DFT results

clean Si(001)-2×1, band of the twist of SiH2 bonded to C and Si (mixed with the antisymmetric Si-C stretch of C bonded to four Si; one mode per cell) at the reacting site after the step Si2H6(g) → Si2H5* + H* (at the two atoms of one dimer (bare Si and bare C)), 2.4 nm² cell / PBEsol (remark: the product may have lower forms) / harmonic wavenumber: 729 cm-1
intermetallic NiAl (#221), random distribution of V on the Al sublattice, defect site fraction 11.8/100 overall, 24% on Al sites, spin-polarized with FM initial guess / PBEsol / density: 6.44 g/cm³ / volume change from the perfect crystal with as many sites (uncertain by 0.5 points or more): 0.9 %
cyclo[CH2CH2CH2CH2CH](ads) on Mo5Si3(110), Si-terminated / rev-vdW-DF2 / net Bader charge on the adsorbate: -0.59 e / work function change on adsorption (one adsorbate per 1.01 nm²): -0.49 eV / highest harmonic wavenumber of the adsorbate: 2994 cm-1
amorphous In-Zn-O with In:Zn = 2:1, O atom (bonded to 3 In and 1 Zn at 1.91 to 2.33 Å), defect-free, melt-quenched sample 6 / HSE06 on r2SCAN geometries (remark: such values missed their lab check; a learned potential made the glass) / quadrupole coupling C_Q of ¹⁷O: 3.07 MHz
Ge (#227), ordered alloy with sulfur at a site fraction x = 1/16 on the germanium sublattice, cell formula Ge15S, SG R3m, charge 0, tensile axis [111], other σ_ij = 0 / r2SCAN / distance between the Ge-S neighbours that the load stretches most (at 12.5% tensile strain): 3.207 Å / distance between the Ge-S neighbours that the load stretches most (at 15% tensile strain): 3.340 Å / distance between the Ge-S neighbours that the load stretches most (at 17.5% tensile strain): 3.487 Å / distance between the Ge-S neighbours that the load stretches most (at 20% tensile strain): 3.634 Å / distance between the Ge-S neighbours that the load stretches most (at 22.5% tensile strain): 3.860 Å
the aqueous oxidation of the Si-H bond of SiH(CH3)2-H (a cluster model of hydrogen-rich SiC or SiCO) by HO2⁻, 3 further explicit waters, etchant at 1 mol/L, one-step oxidation / LC-ωPBE-D3(BJ)/SMD//B3LYP-D4 (remark: this method missed its lab check) / Gibbs energy of the reactant complex relative to the separated reactants (25 °C): 16.2 kJ/mol / Gibbs energy of the transition state relative to the separated reactants (Si-O forms, H-O forms, Si-H breaks, O-O breaks and H transfer, 25 °C): 112.5 kJ/mol / Gibbs energy of the product complex relative to the separated reactants (25 °C): -426.2 kJ/mol
Cr(CO)4(PH3)⁺ + CO + 2e⁻ channel in electron ionization of gas-phase Cr(CO)5(PH3) / ωB97M-V//ωB97X-D3(BJ) (remark: not checked against measurements; far from the other functionals; the double hybrid and the other functionals disagree; a ground state's spin is unsure) / thermochemical threshold energy at 0 K: 8.39 eV
aqueous cleavage of the Ge-Si bond of GeH2-Si on an edge of a ten-atom cage cut from silicon and capped with H, as on a (100) face, with Si elsewhere (a cluster model of SiGe) by HF2⁻, extra explicit H2O: 3, etchant: 1 mol/L, pathway: direct, no adduct / B3LYP-D4/C-PCM (remark: this method missed its lab check; ωB97M-V's barriers for Ge and SiGe are far above those from measured etch rates) / Gibbs energy rise at 25 °C (between the two points that set ωB97M-V's barrier): 170.2 kJ/mol
La2Si2O7 (amorphous), reaction Si-O + H2 → Si-H + H-O of one molecule with one Si-O bond, at a 1.61 Å scissile bond chosen as representative, where the attacked silicon has 4 O ligands and the leaving oxygen binds 1 Si and 2 La at 95° and 139° to the bond / transition-state theory on r2SCAN+rVV10 (remark: not checked against measurements; a learned potential made the glass; other bonds change too; may be several orders of magnitude too high; the search is unsure in glasses with a metal; the attacked bond doesn't fully break; no tunnelling or back reaction) / log10 of the rate per bond in s⁻¹ (in equilibrium with the gas at 1 bar, 25 °C): -38.0
amorphous In-Zn-O with In:Zn = 1:2, O atom (bonded to 4 Zn; 3.51 Å from the defect) at an O vacancy with one H 2.5 Å away (charge -1; as H on metal; the missing O was bonded to 1 In and 3 Zn; the metals nearest to the vacant site are In at 1.6 Å, Zn at 1.8 Å, Zn at 1.8 Å, Zn at 2.1 Å and In at 3.4 Å) / r2SCAN (remark: such values missed their lab check; a learned potential made the glass; it may ionize in a larger cell; metals trap two of the electrons, and in HSE06 such forms are almost never as stable as charge +1) / quadrupole coupling C_Q of ¹⁷O: -2.54 MHz / field-gradient asymmetry η: 0.25
aqueous cleavage of the Si-As bond of SiH2(OH)-AsH2 (a cluster model of arsenic-doped silicon) by HF with H3O⁺, 3 more waters included explicitly, 1 mol dm⁻³ etchant with its components already associated, proceeds associatively / ωB97M-V/C-PCM//B3LYP-D4 (remark: this method missed its lab check; in ωB97M-V/SMD it lies below a neighboring minimum, so is no barrier from that side) / Gibbs energy of the third transition state relative to the separated reactants (H transfer, 25 °C): 40.3 kJ/mol
molybdenum carbide Mo2C (#60), silver on the carbon site (Ag_{C}), chemical-potential range limited by precipitation of the pure elements or by vacancies forming spontaneously, without other compounds as competing phases / r2SCAN (remark: not checked against measurements) / solution energy (Mo-rich, Ag from bulk Ag): 6.89 eV / solution energy (C-rich, Ag from bulk Ag): 7.40 eV
a-In2O3, In atom (bonded to 6 O at 2.09 to 2.37 Å) (the higher in coupling of 2 such), defect-free, melt-quenched sample 7 / r2SCAN (remark: such values missed their lab check, which had only other elements; a learned potential made the glass) / quadrupole coupling C_Q of ¹¹⁵In: -224 MHz / field-gradient asymmetry η: 0.50
otherwise clean GaN(10-10), strained by −1.5% in its plane, reaction H* + H* → H2(g) (recombinative desorption) at two bonded surface atoms (Ga-H and N-H), 1.28 nm² cell / rev-vdW-DF2//r2SCAN+rVV10 (remark: not checked against measurements) / reaction energy (to the separated products): 1.78 eV / reaction energy (to the adsorbed products, before desorption): 1.67 eV / desorption energy of the gaseous product: 0.12 eV
non-crystalline HfO2 carrying 6.7 fluorine atoms per nm² of surface, Cl atom (in Cl5Si2; bonded to Si, and to Hf of the surface) of reacted Si2Cl6 (split into Cl5FSi2 (with F from the slab, on Hf) and Cl (on Hf)), adsorption density 0.84 nm⁻² / r2SCAN ΔSCF on r2SCAN+rVV10 geometries (remark: its lab check passed, but had no case like this; one small patch, and a learned potential made the glass; the surface is metastable, as it has a lower form; other products may be lower) / core-level Cl 2p3/2 binding energy (from the vacuum level of the adsorbate-free surface, calibrated to one measured line): 206.51 eV
amorphous In-Ga-O with In:Ga = 3:1, O atom (bonded to 4 In; 2.60 Å from the defect) at an O vacancy with one H 3.2 Å away (charge -1; as H on metal; the missing O was bonded to 4 In; the metals nearest to the vacant site are In at 1.8 Å, In at 1.8 Å, In at 2.4 Å, In at 3.8 Å and In at 3.8 Å) / r2SCAN (remark: not checked against measurements; a learned potential made the glass; metals trap two of the electrons, and in HSE06 such forms are almost never as stable as charge +1; without the cell's charged background, about 0.2 eV higher per unit of positive charge; with the core hole its sign may differ) / initial-state O 1s binding-energy shift (relative to its element's mean in the defect-free film): -0.37 eV / initial-state O 1s binding-energy shift (relative to the same atom without the defect): -0.61 eV
single Ti adatom at a close-packed step of Ni(100) / transition-state theory on r2SCAN+rVV10 with RPBE's prefactor (remark: this method missed its lab check on barriers) / rate per path of hopping along the step's foot (25 °C): 1.6e+06 s⁻¹ / rate per path of hopping along the step's foot (100 °C): 3.1e+07 s⁻¹ / rate per path of hopping along the step's foot (250 °C): 8.8e+08 s⁻¹ / rate per path of hopping along the step's foot (400 °C): 5.7e+09 s⁻¹
H-decorated B_Si near the (001) Si–HfO2 interface, depth 0.0 Å into a-HfO2 above interface 1, the upper Si(001) face / HSE06 (remark: one site in one model; the passivant doesn't stay bonded at the defect) / net spin moment (charge state -1): 1 μB / largest Hirshfeld spin of one atom, on Si (charge state -1): 0.46 μB
MgO (Fm-3m), Ga on Mg's site next to Ti on Mg's site, charge -1, spin 1, about C2v symmetry, nucleus: Mg with 6 O at 2.10 to 2.15 Å, 2.87 Å from the atom with the most spin, mean of 4 alike / DD-PBE0 on HSE06 geometries / quadrupole coupling eQVzz/h of ²⁵Mg: 3.02 MHz / net spin on the atom (in its Voronoi cell): 0.014 electrons
reaction Al(C2H5)3Cl* + TiCpCl2* → Ti(C2H5)CpCl2* + Al(C2H5)2Cl* on Al-terminated Al3Ti(110) / optB88-vdW//rev-vdW-DF2 (remark: the same calculation in rev-vdW-DF2 missed its lab check; only an estimate, as no saddle converged) / activation barrier from the separately adsorbed reactants: 1.57 eV
cleavage of one H atom from adsorbed CH3C(O)CHCCH to form CH2C(O)CHCCH* and H* on the Sc/Si termination of ScSi(010) (axes chosen so that c < a < b) / rev-vdW-DF2 (remark: this method missed its lab check) / activation barrier from the adsorbed reactant: 0.95 eV
rutile TiO2, osmium on the titanium site (Os_{Ti}), μ_tot(q = +4) = 0 μB, μ_tot(q = +3) = 1 μB / HSE06 (remark: an unsure charge correction; depends on the cell's size; from an extrapolated curve; such barriers missed their lab check, and real ones can be far lower) / classical capture barrier from the configuration-coordinate curves (electron capture at charge +4): 1.29 eV
theta-Al2O3 (C2/m), Hf migration by the vacancy mechanism, path: the lowest for long-range travel along one line, on Al's site, paired with a vacancy of Al, charge -2 / HSE06 (remark: a rival form or path lies close; not checked against measurements) / lowest principal value of the saddle's elastic dipole less the ground state's orientation average (positive if it expands the crystal): -4.8 eV / middle principal value of the saddle's elastic dipole less the ground state's orientation average (positive if it expands the crystal): 1.6 eV / highest principal value of the saddle's elastic dipole less the ground state's orientation average (positive if it expands the crystal): 5.2 eV
amorphous In-Ga oxide (In:Ga = 1:2), O atom (bonded to 3 Ga; 2.91 Å from the defect) at an O vacancy (charge +2; the missing O was bonded to 3 Ga; nearest metals Ga at 2.1 Å, Ga at 2.4 Å, Ga at 2.5 Å, In at 3.2 Å and Ga at 3.3 Å) / r2SCAN (remark: not checked against measurements; a learned potential made the glass; without the cell's charged background, about 0.2 eV higher per unit of positive charge; with the core hole its sign may differ) / initial-state O 1s binding-energy shift (relative to its element's mean in the defect-free film): 0.68 eV / initial-state O 1s binding-energy shift (relative to the same atom without the defect): 0.50 eV
monoclinic ZrO2 (#14), chlorine–gallium complex (Cl_{O}–Ga_{Zr}), charge -1, spin 1/2, on the O site with 3 Zr at a mean 2.09 Å, about C1 symmetry, nucleus: Zr with 7 O at 2.05 to 2.30 Å, 5.64 Å from the atom with the most spin / PBEsol on HSE06 geometries (remark: hardly checked against measurements for such a metal; this charge is never the stable one; much of the isotropic part may be the PAW potential's error; the isotropic part is numerically unsure by about 3 MHz; the orbital term is left out, and may be large; the isotropic part lacks core polarization) / isotropic ⁹¹Zr hyperfine coupling a: -6.79 MHz
the reaction SiH4* + F* → SiH3* + HF* on Rh(111) precovered with 11.9 F per nm², 1.01 nm² cell / harmonic transition-state theory on optB88-vdW//rev-vdW-DF2 (remark: the same calculation in rev-vdW-DF2 missed its lab check on clean surfaces' barriers; an adsorbed state may be short-lived; a lower path, on which other bonds change too, may exist) / log10 of the backward rate constant in s⁻¹ (300 °C, per site at unit coverages): -9.3
AgCl bulk (Fm-3m), etch reaction AgCl(s) + THF(g) → AgCl(THF)(g) / r2SCAN+rVV10 / overall reaction energy per atom removed: 1.40 eV
an extra O atom in amorphous Ir45Ta55, mean over cells, no tunneling / RPBE + harmonic transition-state theory on rescaled r2SCAN geometries and vibrations (remark: not checked against measurements; the glass itself settled at a site, which makes this unsure; a most stable site has a host atom moved to another place, and a lower one may have been missed; a site's energy may be too low, if the glass itself settled; for H in metallic glasses such barriers are mostly above the measured ones; a learned potential made the glass; may be off by several orders of magnitude) / log10 of the diffusivity in m²/s (25 °C): -41.6 / log10 of the diffusivity in m²/s (100 °C): -34.6 / log10 of the diffusivity in m²/s (400 °C): -22.1
a-In–Ga–Zn–O with cation ratio In:Ga:Zn = 3:2:1, In atom (with a share of the trapped electrons; neighbours O at 2.19, 2.20, 2.25, 2.33 and 2.50 Å; nearest metal In at 2.95 Å; 2.49 Å from the defect) at an O vacancy holding one H (charge -1; as H on metal; the missing O was bonded to 1 In, 1 Ga and 1 Zn; nearest metals In at 1.9 Å, Ga at 2.0 Å, Zn at 2.4 Å, In at 2.5 Å and Ga at 3.0 Å) / LAK ΔSCF on r2SCAN geometries (remark: not checked against measurements; a learned potential made the glass; it may ionize in a larger cell; metals trap two of the electrons, and in HSE06 such forms are almost never as stable as charge +1; includes a lasting rearrangement of the glass; without the cell's charged background, about 0.2 eV higher per unit of positive charge) / core-level In 3d binding-energy shift (relative to its element's mean in the defect-free film): -0.25 eV
vapor-phase conversion of TiH3Br and SiH4 into TiH4 and SiH3Br by exchange of ligands / collision-limit rate theory on ωB97M-V//ωB97X-D3(BJ) (remark: not checked against measurements; no saddle was found, and the real rate may be far lower) / log10 of an upper bound on the rate constant in cm³ molecule⁻¹ s⁻¹ (100 °C, high-pressure limit): -26.6 / log10 of an upper bound on the rate constant in cm³ molecule⁻¹ s⁻¹ (200 °C, high-pressure limit): -22.9 / log10 of an upper bound on the rate constant in cm³ molecule⁻¹ s⁻¹ (300 °C, high-pressure limit): -20.5 / log10 of an upper bound on the rate constant in cm³ molecule⁻¹ s⁻¹ (400 °C, high-pressure limit): -18.8
bare Ti(0001), ordered monolayer of the carboxylic acid C5H10O2 (R-COOH → RCOO* + ½ H2, R = butyl) / optB88-vdW on rev-vdW-DF2 geometries (remark: this kind of calculation missed its lab check; r2SCAN+rVV10's magnetism here may be an artefact; at one density or more, a carboxylate has bent over, and binds through its carbon too; at one density or more, without spin, though the layer may be magnetic) / packing density with the lowest energy per molecule (out of 3.85, 4.49 and 5.39): 3.85 molecules/nm²
Si0.5Ge0.5(100) with all dimers as OH–Si–Ge–H, alternating in orientation along the row, Zn atom (in C2H5Zn; bonded to C, and to O and Ge of the surface) of reacted ZnEt2 (split into C2H5Zn (on Ge and O) and C2H5 (on Si)), adsorption density 0.82 nm⁻² / r2SCAN ΔSCF on r2SCAN+rVV10 geometries (remark: its lab check passed, but had no case like this; one random arrangement of the alloy; its calibration, in a metal, may not carry over; other products may be lower) / core-level Zn 2p3/2 binding energy (from the vacuum level of the adsorbate-free surface, calibrated to one measured line): 1026.44 eV